How well do first-principles methods describe YCl3·6H2O (P2/c)?

### Formation energy
| source | value | notes |
|---|---|---|
| r²SCAN+rVV10 | -1.42 eV/atom | calculated |
| measured | -2850 kJ/mol for YCl3(H2O)6, or -1.343 eV/atom | formation enthalpy, monoclinic |